Rh3ScY2 (P4/mmm) by DFT (r2SCAN) → E_form -0.94 eV atom⁻¹
Ga4YLaCa2SiGe3 (Cm) by DFT (r2SCAN) → E_form -0.66 eV atom⁻¹
ordered Zr3Sn0.5Ge0.5Si (Amm2) by DFT-LDA (remark: doubtful: it includes the strain energy of another functional's geometry) → E_form -0.83 eV atom⁻¹
Mo4W3Ta4 (C2/m) by r²SCAN+SOC (remark: doubtful: it includes the strain energy of another functional's geometry) → E_form -0.10 eV atom⁻¹